[LAK on r2SCAN geometries] amorphous indium gallium zinc oxide with an atomic ratio of In:Ga:Zn = 2:1:1, O atom (bonded to 2 In and 2 Zn at 1.90 to 2.25 Å), quenched sample no. 7, free of defects (remark: such values missed their lab check; a learned potential made the glass; the sign means little, as η is near 1): quadrupole coupling C_Q of ¹⁷O = 1.33 MHz
[DFT (r2SCAN)] amorphous indium gallium zinc oxide with an atomic ratio of In:Ga:Zn = 1:1:4, O atom (bonded to 1 In and 3 Zn; 3.88 Å from the defect) at interstitial H (charge +1; as a hydroxyl; nearest metals Ga at 2.5 Å, Zn at 2.5 Å, Zn at 2.6 Å, Zn at 2.7 Å and In at 2.8 Å) (remark: not checked against measurements; a learned potential made the glass; without the cell's charged background, about 0.2 eV higher per unit of positive charge; with the core hole its sign may differ): initial-state O 1s binding-energy shift (relative to its element's mean in the defect-free film) = -0.01 eV, initial-state O 1s binding-energy shift (relative to the same atom without the defect) = 0.20 eV
[optB88-vdW//rev-vdW-DF2] reaction Ti(CH3NCH2)* → Ti* + CH3NCH2* on N/Ti-terminated TiN(100) (remark: the same calculation in rev-vdW-DF2 missed its lab check): activation barrier from the adsorbed reactant = 1.92 eV
[r2SCAN with HSE06 band edges] anatase titanium(IV) oxide (I4_1/amd), Pt_i (remark: a lower state may be missing; spin-orbit coupling matters here, and is left out; less sure for a partly filled d or f shell; an unsure finite-size correction; the carriers may be the host's own; a charge may not be stable; the host's gap is unsure): transition level above valence band (+5/+4) = 0.44 eV, transition level below conduction band (+5/+4) = 3.19 eV
[r2SCAN+rVV10] H2S on an AlN(0001) slab with OH on three out of four top Al atoms and H2O on the others, non-dissociative adsorption, θ = 1.00 nm⁻² (remark: the slab has an unscreened polarization field; the surface is metastable, as it has a lower form): shortest hydrogen bond (S-H···O, from the adsorbate's H to the acceptor) = 1.95 Å, largest change in S-H bond length on adsorption = 0.019 Å
[rev-vdW-DF2//r2SCAN+rVV10] clean p(2×2)-reconstructed Si(100) surface with asymmetric dimers, reaction SiHCl3 → SiHCl2* + Cl*, surface cell area 1.18 nm² (remark: not checked against measurements): reaction energy (from the separated reactants to the adsorbed products) = -2.30 eV
[DFT (PBEsol)] monoclinic (P21/c) Hf0.5Zr0.5O2 with Co on 9.38% of the cation sites and compensating vacancies on 4.69% of the O sites, stress-free, one quasi-random Zr15Hf14Co3O61 cell: mean static permittivity (at fixed strain) = 18.6, lowest principal static permittivity (at fixed strain) = 16.3, middle principal static permittivity (at fixed strain) = 19.4, highest principal static permittivity (at fixed strain) = 20.1
[HSE06 + transition-state theory with r2SCAN prefactors] interstitial H in amorphous In-Zn oxide (In:Zn = 1:2), 156-atom sample no. 3 (remark: a learned potential made the glass; the activation energy is too high, to judge by measurements): activation energy of the defect's diffusivity (charge +1, 100 to 400 °C) = 1.47 eV, log10 of the diffusivity's Arrhenius prefactor in cm²/s (charge +1, 100 to 400 °C) = -0.3
[r2SCAN+rVV10] clean RuAl(110), surface Al atom (bonded to 6 Ru and 3 Al, and to Ti of the adsorbate; 0.1 Å below the adsorbate-free surface's top heavy atom; one of 2 alike) beside reacted TiCl4 (split into Cl3Ti (on Al and Ru) and Cl (on Al and Ru)), coverage 1.00 × 10¹⁴ cm⁻² (remark: other products may be lower): shortest bond length Al-Ru = 2.49 Å, longest bond length Al-Ru = 2.62 Å, shortest bond length Al-Al = 2.87 Å, longest bond length Al-Al = 2.97 Å, bond length Al-Ti (to the adsorbate) = 3.09 Å
[DFT (r2SCAN)] one added water molecule (whole or as two hydroxyls) in amorphous In-Ga oxide (In:Ga = 1:1), at a site beside a void where it rests at charge 0 as two hydroxyls, with O bonded to Ga at 1.87 Å, In at 2.08 Å, and O bonded to Ga at 2.03 Å, In at 2.17 Å, Fermi level at the conduction band minimum, against water vapour (remark: a learned potential made the glass; not checked against measurements, and a related check on crystals missed; without dispersion; one site in one model): formation energy (charge 0) = -0.87 eV
[LAK ΔSCF on r2SCAN geometries] amorphous form of Ga2O3, O atom (neighbours Ga at 1.83 Å (which has 4 O), Ga at 1.91 Å (5 O), Ga at 1.94 Å (5 O)), quenched sample no. 3, free of defects (remark: not checked against measurements; a learned potential made the glass): core-level O 1s binding-energy shift (relative to its element's mean in the defect-free film) = -0.25 eV
[PBE0-D3(BJ)/SMD//B3LYP-D4] aqueous Ge-O scission with H3PO4 as the etching species (GeF3-OGe(OH)3 cluster for GeO2), extra explicit waters: 3, etchant: 1 M, mechanism: associative (remark: this method missed its lab check): Gibbs energy of the fourth transition state relative to the separated reactants (Ge-O breaks, 25 °C) = -5.3 kJ/mol, Gibbs energy of the product complex relative to the separated reactants (25 °C) = -45.9 kJ/mol
[r2SCAN+rVV10//rev-vdW-DF2] the reaction C2H2* + O* → CHC* + OH* on Ir(111) (remark: not checked against measurements): reaction energy (each species adsorbed separately) = 0.75 eV
[B3LYP-D4/C-PCM with 12 explicit outer waters] CH3N5 in aqueous solution, singlet, protonated at ring N; ligand, in any protonation state: 5-aminotetrazolate: mean number of hydrogen bonds donated to the outer waters = 2.3, mean number of hydrogen bonds accepted from the outer waters = 3.3
[harmonic transition-state theory on rev-vdW-DF2] the reaction AlClI2* → AlClI* + I* on Al-terminated Al3Ta(110) (remark: this method missed its lab check on barriers): log10 of the forward rate constant in s⁻¹ (200 °C) = 8.4, log10 of the forward rate constant in s⁻¹ (300 °C) = 9.1, log10 of the forward rate constant in s⁻¹ (400 °C) = 9.7, log10 of the backward rate constant in s⁻¹ (300 °C, per site at unit coverages) = 11.5, log10 of the reaction probability per collision from the gas (300 °C) = 0.0
[LC-ωPBE-D3(BJ)/SMD//B3LYP-D4] the aqueous cleavage of the Si-O bond of Si(CH3)2(OH)-OSi(OH)3 (a cluster model of a low-k organosilicate) by HF2⁻, 3 further explicit waters, etchant at 1 mol/L, direct path with no adduct (remark: this method missed its lab check; the change with temperature is unreliable; a lower path may exist): log10 of the Eyring rate per bond in s⁻¹ (80 °C, 1 mol/L of etchant) = -1.7
[ωB97M-V//ωB97X-D3(BJ)] gas-phase dissociation GeH2(vinyl)⁻ → GeH2 + C2H3⁻ (remark: not checked against measurements): dissociation energy at 0 K = 3.37 eV
[harmonic transition-state theory on optB88-vdW//rev-vdW-DF2] SiF2I* → SiF2* + I* on the Si-terminated NiSi2(111) surface (remark: the same calculation in rev-vdW-DF2 missed its lab check on barriers): log10 of the forward rate constant in s⁻¹ (200 °C) = 5.3, log10 of the forward rate constant in s⁻¹ (300 °C) = 6.6, log10 of the forward rate constant in s⁻¹ (400 °C) = 7.4, log10 of the backward rate constant in s⁻¹ (300 °C, per site at unit coverages) = 6.7
[LAK on r2SCAN geometries] amorphous In-Ga-Zn oxide (In:Ga:Zn = 1:1:2), In atom (bonded to 5 O; to 6 O without the defect; 2.22 Å from the defect) at an O vacancy (charge +2; the missing O was bonded to 2 In and 1 Ga; nearest metals In at 2.2 Å, Ga at 2.5 Å, In at 2.5 Å, Zn at 3.4 Å and In at 3.9 Å) (remark: such values missed their lab check, which had only other elements; a learned potential made the glass; includes a lasting rearrangement of the glass): quadrupole coupling C_Q of ¹¹⁵In = 184 MHz
[LAK on r2SCAN geometries] amorphous indium gallium zinc oxide with an atomic ratio of In:Ga:Zn = 3:1:2, In atom (bonded to 5 O; 3.77 Å from the defect) at an O vacancy holding one H (charge +1; as H on metal; the missing O was bonded to 3 In and 1 Zn; nearest metals Zn at 2.0 Å, In at 2.2 Å, In at 2.5 Å, In at 2.5 Å and In at 3.6 Å) (remark: such values missed their lab check, which had only other elements; a learned potential made the glass): quadrupole coupling C_Q of ¹¹⁵In = 320 MHz
[ωB97X-D3(BJ)] the gas-phase oxidative addition Co(CO)3 + CH3CH2I → Co(C2H5)I(CO)3 (remark: the path may end in a higher isomer of the product): C-I distance (broken bond, in the product) = 4.49 Å, C-I Mayer bond order (broken bond, in the product) = 0.04, Co-C distance (new bond in the product) = 2.01 Å, Co-C Mayer bond order (new bond in the product) = 0.92, Co-I distance (new bond in the product) = 2.54 Å, Co-I Mayer bond order (new bond in the product) = 0.89
[transition-state theory on ωB97M-V//r2SCAN+rVV10] amorphous SiO2 with 4.1 OH per nm², (dimethylamino)trimethylsilane adsorbed, 1.45 nm² cell (remark: not checked against measurements; one patch of a glass that a learned potential made; the slab has a lower form): Arrhenius activation energy of molecular desorption (250 °C) = 0.97 eV, log10 of the rate constant of molecular desorption in s⁻¹ (150 °C) = 6.9, log10 of the rate constant of molecular desorption in s⁻¹ (250 °C) = 9.1, log10 of the rate constant of molecular desorption in s⁻¹ (350 °C) = 10.6, log10 of the rate constant of molecular desorption in s⁻¹ (450 °C) = 11.6
[optB88-vdW//rev-vdW-DF2] the reaction CH3C(CH)O* → CH3CCH* + O* on Al/Co-terminated CoAl(110) (remark: the same calculation in rev-vdW-DF2 missed its lab check): activation barrier from the adsorbed reactant = 0.29 eV
[harmonic transition-state theory on r2SCAN+rVV10//rev-vdW-DF2] the reaction NH3* + Br* → NH2* + HBr* on Si-terminated tetragonal MoSi2(112) (remark: the same calculation in rev-vdW-DF2 missed its lab check on barriers): log10 of the backward rate constant in s⁻¹ (300 °C, per site at unit coverages) = 12.2